Relaxed structures from a DFT study of Na on C's site in C (Fd-3m)

They can include metastable forms, forms that only their symmetry keeps from distorting, and reference structures, such as a clean host or a free molecule. Many lattices were held, and may come from another functional. Learned potentials proposed many of the starting structures, and made any amorphous part.

A supercell with the defect (215 C and 1 Na atoms, charge -1), relaxed in HSE06:
216
Lattice="0 0 10.6793 0 -10.6793 0 10.6793 0 0" pbc="T T T"
C 0.428 -10.235 0.428
C 4.006 -10.235 0.442
C 7.58 -10.231 0.429
C 2.228 -8.456 0.445
C 9.346 -8.452 0.444
C 5.79 -8.449 0.435
C 0.446 -6.675 0.446
C 4.009 -6.656 0.427
C 7.566 -6.674 0.444
C 2.223 -4.897 0.442
C 5.788 -4.893 0.443
C 9.344 -4.895 0.445
C 0.442 -3.117 0.443
C 4.006 -3.134 0.426
C 7.564 -3.114 0.446
C 2.219 -1.343 0.428
C 5.784 -1.333 0.445
C 9.341 -1.336 0.443
C 6.701 -9.35 1.306
C 3.123 -9.345 1.331
C 10.232 -9.345 1.333
C 1.338 -7.566 1.336
C 8.458 -7.563 1.333
C 4.89 -7.532 1.303
C 3.116 -5.783 1.331
C 6.677 -5.781 1.333
C 10.234 -5.786 1.334
C 1.331 -4.012 1.33
C 4.897 -4.008 1.332
C 8.453 -4.004 1.334
C 3.117 -2.263 1.296
C 6.673 -2.222 1.337
C 10.227 -2.229 1.33
C 1.3 -0.447 1.298
C 4.895 -0.439 1.332
C 8.454 -0.445 1.333
C 2.198 -10.252 2.188
C 5.803 -10.206 2.206
C 9.342 -10.234 2.224
C 0.448 -8.456 2.226
C 7.573 -8.45 2.221
C 4.04 -8.427 2.198
C 2.228 -6.675 2.226
C 5.79 -6.664 2.22
C 9.346 -6.673 2.223
C 0.442 -4.897 2.223
C 4.006 -4.895 2.223
C 7.567 -4.893 2.223
C 2.219 -3.132 2.216
C 5.784 -3.114 2.227
C 9.341 -3.117 2.223
C 3.998 -1.371 2.189
C 0.429 -1.342 2.217
C 7.56 -1.331 2.229
C 5.056 -9.178 2.948
C 2.883 -0.696 2.864
C 1.334 -9.351 3.121
C 8.454 -9.344 3.114
C 3.123 -7.56 3.115
C 10.232 -7.563 3.115
C 6.702 -7.536 3.12
C 1.332 -5.782 3.114
C 4.897 -5.782 3.113
C 8.462 -5.778 3.115
C 3.114 -4.009 3.113
C 6.679 -4.007 3.115
C 10.227 -4.012 3.114
C 1.3 -2.262 3.113
C 4.895 -2.228 3.121
C 8.454 -2.227 3.115
C 6.669 -0.44 3.12
C 10.229 -0.447 3.113
C 0.441 -10.234 4.005
Na 3.823 -10.232 4.007
C 7.56 -10.234 4.005
C 9.342 -8.454 4.004
C 2.198 -8.418 4.023
C 5.803 -8.436 3.976
C 0.428 -6.657 4.006
C 4.006 -6.672 4.005
C 7.58 -6.658 4.001
C 2.224 -4.895 4.005
C 5.786 -4.895 4.005
C 9.345 -4.895 4.005
C 0.428 -3.132 4.004
C 4.006 -3.118 4.004
C 7.58 -3.131 4.008
C 2.198 -1.371 3.987
C 5.803 -1.354 4.033
C 9.342 -1.335 4.005
C 6.669 -9.35 4.889
C 10.229 -9.342 4.897
C 4.895 -7.561 4.889
C 8.454 -7.562 4.895
C 1.3 -7.527 4.897
C 3.114 -5.78 4.896
C 6.678 -5.782 4.894
C 10.226 -5.777 4.895
C 1.332 -4.007 4.895
C 4.897 -4.007 4.896
C 8.462 -4.012 4.894
C 6.701 -2.253 4.889
C 3.123 -2.229 4.894
C 10.232 -2.227 4.894
C 1.334 -0.439 4.888
C 8.454 -0.446 4.896
C 2.881 -9.091 5.148
C 5.056 -0.612 5.062
C 5.803 -10.263 5.804
C 2.198 -10.216 5.822
C 9.342 -10.235 5.785
C 7.56 -8.458 5.781
C 0.429 -8.447 5.792
C 3.997 -8.418 5.821
C 2.219 -6.657 5.793
C 5.784 -6.675 5.783
C 9.341 -6.672 5.786
C 0.442 -4.892 5.787
C 4.006 -4.894 5.786
C 7.567 -4.896 5.786
C 2.228 -3.114 5.783
C 5.79 -3.125 5.79
C 9.346 -3.116 5.787
C 4.04 -1.362 5.812
C 0.448 -1.334 5.783
C 7.573 -1.339 5.789
C 4.895 -9.35 6.678
C 1.3 -9.342 6.712
C 8.454 -9.345 6.677
C 6.673 -7.567 6.672
C 10.227 -7.56 6.679
C 3.116 -7.526 6.713
C 1.331 -5.777 6.68
C 4.897 -5.782 6.678
C 8.453 -5.785 6.675
C 3.116 -4.007 6.679
C 6.677 -4.009 6.677
C 10.234 -4.003 6.675
C 4.89 -2.257 6.707
C 1.338 -2.223 6.673
C 8.458 -2.226 6.676
C 3.123 -0.445 6.679
C 6.702 -0.439 6.703
C 10.232 -0.445 6.676
C 0.428 -10.233 7.582
C 4.006 -10.234 7.568
C 7.58 -10.238 7.581
C 5.784 -8.456 7.564
C 9.341 -8.453 7.567
C 2.219 -8.446 7.582
C 0.442 -6.672 7.567
C 4.006 -6.655 7.584
C 7.564 -6.675 7.564
C 2.223 -4.892 7.567
C 5.788 -4.896 7.567
C 9.344 -4.894 7.565
C 0.446 -3.114 7.564
C 4.009 -3.133 7.583
C 7.566 -3.115 7.565
C 2.228 -1.334 7.564
C 5.79 -1.34 7.575
C 9.346 -1.337 7.566
C 3.114 -9.343 8.459
C 6.678 -9.345 8.457
C 10.226 -9.344 8.462
C 1.331 -7.56 8.462
C 4.897 -7.562 8.458
C 8.453 -7.564 8.454
C 3.115 -5.776 8.463
C 6.676 -5.785 8.454
C 10.233 -5.783 8.456
C 1.334 -4.004 8.454
C 4.895 -4.013 8.463
C 8.455 -4.005 8.455
C 3.116 -2.229 8.457
C 6.677 -2.227 8.458
C 10.234 -2.226 8.453
C 1.332 -0.446 8.457
C 4.897 -0.447 8.457
C 8.462 -0.444 8.461
C 2.224 -10.234 9.345
C 5.786 -10.234 9.345
C 9.345 -10.234 9.345
C 0.442 -8.452 9.347
C 4.006 -8.453 9.345
C 7.567 -8.453 9.343
C 2.223 -6.672 9.347
C 5.788 -6.672 9.343
C 9.344 -6.674 9.345
C 0.444 -4.895 9.345
C 4.006 -4.895 9.345
C 7.565 -4.895 9.345
C 2.223 -3.117 9.342
C 5.788 -3.117 9.346
C 9.344 -3.115 9.344
C 0.442 -1.337 9.342
C 4.006 -1.336 9.344
C 7.567 -1.337 9.346
C 1.332 -9.344 10.232
C 4.897 -9.343 10.232
C 8.462 -9.345 10.227
C 3.116 -7.561 10.232
C 6.677 -7.562 10.23
C 10.234 -7.564 10.236
C 1.334 -5.786 10.235
C 4.895 -5.777 10.226
C 8.455 -5.784 10.234
C 3.115 -4.013 10.226
C 6.676 -4.004 10.235
C 10.233 -4.006 10.233
C 1.331 -2.23 10.227
C 4.897 -2.228 10.231
C 8.453 -2.225 10.235
C 3.114 -0.447 10.23
C 6.679 -0.445 10.232
C 10.227 -0.445 10.227
